Task: estimate the GGA-PBEsol result for LaPtSnSi in Cmcm (remark: without LO-TO splitting).
Answer: top zone-centre optical mode 342 1/cm

Q: What does PET-MAD-S 1.6 (machine-learned potential) give for Sn4B2TeSe in P-6m2 (remark: without LO-TO splitting)?
A: The top zone-centre optical mode is 334 1/cm.

Q: What does GGA-PBEsol give for V6Cr5Ga intermetallic in No. 71 (remark: without LO-TO splitting)?
A: The top zone-centre optical mode is 345 1/cm.

Q: What does PET-OMAD-S (machine-learned potential) give for AuCd5 intermetallic in No. 11 (remark: doubtful: it relaxed to a cell whose proportions differ from the given one's by over 8%; without LO-TO splitting)?
A: The top zone-centre optical mode is 139 1/cm.

Task: estimate the r2SCAN+D3(BJ) result for C6H2F4O2 in No. 14 (+3% (010) biaxial strain, out-of-plane dimension fixed) (remark: without LO-TO splitting).
Answer: top zone-centre optical mode 3528 1/cm

Q: What does PET-OMAD-S (machine-learned potential) give for Ge2Lu2Te7 in No. 12 (remark: without LO-TO splitting)?
A: The top zone-centre optical mode is 200 1/cm.

Task: estimate the PET-OMat-S (machine-learned potential) result for GeIr4La2Si3 in No. 115 (remark: without LO-TO splitting).
Answer: top zone-centre optical mode 411 1/cm

Task: estimate the SevenNet-0+D3(BJ) (machine-learned potential) result for SrCa4MgS6 in C2/m (remark: without LO-TO splitting).
Answer: top zone-centre optical mode 282 1/cm

Q: What does PET-OMat-S (machine-learned potential) give for Ge13SiSn2 in No. 156 (remark: without LO-TO splitting)?
A: The top zone-centre optical mode is 361 1/cm.

Q: What does SevenNet-0 (machine-learned potential) give for Ge3NiS4 in No. 47 (remark: without LO-TO splitting)?
A: The top zone-centre optical mode is 220 1/cm.

Q: What does GGA-PBEsol give for vanadium copper telluride (V4CuTe8) in No. 216 (remark: without LO-TO splitting)?
A: The top zone-centre optical mode is 280 1/cm.

Task: estimate the GGA-PBEsol result for Ta4Mo2C3 in P3m1 (remark: without LO-TO splitting).
Answer: top zone-centre optical mode 674 1/cm

Task: estimate the SevenNet-l3i5 (machine-learned potential) result for scandium manganese copper germanide (Sc2MnCuGe4) in No. 38 (remark: without LO-TO splitting).
Answer: top zone-centre optical mode 270 1/cm

Q: What does GGA-PBEsol give for Ta2CrOs in P4/mmm (remark: without LO-TO splitting)?
A: The top zone-centre optical mode is 283 1/cm.

Q: What does MACE-MPA-0 (machine-learned potential) give for Sc6GaAl intermetallic in No. 187 (remark: without LO-TO splitting)?
A: The top zone-centre optical mode is 239 1/cm.

Task: estimate the r2SCAN+rVV10 result for Mo4SSe9Ti in No. 156 (remark: without LO-TO splitting).
Answer: top zone-centre optical mode 402 1/cm

Q: What does GGA-PBEsol give for magnesium beryllium nickel sulfide (Mg5BeNiS8) in No. 71 (remark: without LO-TO splitting)?
A: The top zone-centre optical mode is 411 1/cm.

Task: estimate the SevenNet-0 (machine-learned potential) result for CdGa4P4Se in No. 8 (remark: without LO-TO splitting).
Answer: top zone-centre optical mode 326 1/cm

Task: estimate the MACE-MPA-0 (machine-learned potential) result for iron nickel selenide (FeNiSe2) in No. 58 (remark: without LO-TO splitting).
Answer: top zone-centre optical mode 181 1/cm

Q: What does PET-MAD-S 1.6 (machine-learned potential) give for AsAu2Se in No. 166 (remark: without LO-TO splitting)?
A: The top zone-centre optical mode is 159 1/cm.

Task: estimate the rev-vdW-DF2 result for NbSeSi in No. 129 (remark: without LO-TO splitting).
Answer: top zone-centre optical mode 450 1/cm

Task: estimate the AM05+U result for BCaLiN2 in No. 119 (remark: without LO-TO splitting).
Answer: top zone-centre optical mode 1675 1/cm

Q: What does PET-OMat-S (machine-learned potential) give for TaFeCo4 intermetallic in No. 216 (remark: without LO-TO splitting)?
A: The top zone-centre optical mode is 375 1/cm.

Q: What does PET-OMat-S (machine-learned potential) give for titanium aluminum lead carbide (Ti4AlPbC2) in No. 187 (remark: without LO-TO splitting)?
A: The top zone-centre optical mode is 625 1/cm.